First-principles data

compound; case; method; remark; Fermi contact term a_iso for ⁶⁷Zn [MHz]; ⁶⁷Zn hyperfine principal value (smallest in magnitude) [MHz]; principal ⁶⁷Zn hyperfine coupling constant of intermediate magnitude [MHz]; ⁶⁷Zn hyperfine tensor eigenvalue of greatest magnitude [MHz]
a-Ga-Zn-O (cation ratio Ga:Zn = 1:1); "Zn atom (neighbours O at 1.95, 1.95 and 2.05 Å; nearest metal Ga at 2.64 Å; 4.6 Å from the defect) at an O vacancy holding one H (charge 0; as H on metal; the missing O was bonded to 2 Ga and 2 Zn; nearest metals Zn at 1.9 Å, Zn at 2.0 Å, Ga at 2.4 Å, Ga at 2.4 Å and Zn at 3.1 Å)"; r²SCAN; "not checked against measurements; a learned potential made the glass; the isotropic part lacks core polarization; this form is never the stable one in HSE06"; 190; 181; 182; 208